First-principles data

crystal  system  method  remark  Ru 3d5/2 CLS relative to the substrate component [eV]
RuAl(110) (clean surface)  surface Ru atom (bonded to 6 Al and 4 Ru, and to S of the adsorbate; 0.1 Å above the adsorbate-free surface's top heavy atom; one of 2 alike) beside adsorbed atomic S, adsorption density 1.00 nm⁻²  PBEsol ΔSCF on r2SCAN+rVV10 geometries  its lab check passed, but had no case like this  0.29